Simulation summary

At the DFT-LDA level, Ga2AlN3 in P3m1 shows a bulk modulus B of 205 GPa.